Computed values

With r2SCAN+rVV10, we obtain for NaAlTe2 [I4/mcm] a mass per unit volume of 4.41 g/cc, an energy relative to competing phases of -4 meV atom⁻¹ and a cohesive energy of 3.27 eV atom⁻¹.